First-principles data

hcp Pb (P63/mmc) by RPBE + Boltzmann transport with electron-phonon scattering (remark: the phonons aren't converged) -> ρa(295 K), phonon-limited 25.2 μΩ cm, phonon-limited electrical resistivity along c at 295 K 22.2 μΩ cm, phonon-limited ρ (295 K, from direction-averaged σ) 24.1 μΩ cm, phonon-limited electron mean free path at 295 K, calculated as ρλ divided by the phonon-limited resistivity 3.77 nm